* amorphous InGaZnO4 (cooled at 3 K/ps), Ga atom (neighbours O at 1.88, 1.90, 1.92, 2.06 and 2.19 Å; nearest metal In at 2.95 Å; 3.43 Å from the defect) at an O vacancy (charge +2; the missing O was bonded to 2 In and 2 Ga; nearest metals Ga at 2.0 Å, Ga at 2.3 Å, In at 2.5 Å, In at 2.5 Å and Ga at 3.0 Å): HSE06 on r²SCAN geometries (remark: such values missed their lab check; a learned potential made the glass; the sign means little, as η is near 1) ⁷¹Ga quadrupole coupling constant (C_Q) 27.4 MHz, electric-field-gradient (EFG) asymmetry η 0.92